Calculated properties

[PET-OMat] Mn2Fe(CN)6 (manganese ferrocyanide) [P-31m], temperature: 1000: difference between the highest and lowest coefficients of linear thermal expansion along the lattice axes over 300–1000 K, from molecular dynamics with a universal machine-learning interatomic potential = 37.0 ×10⁻⁶ K⁻¹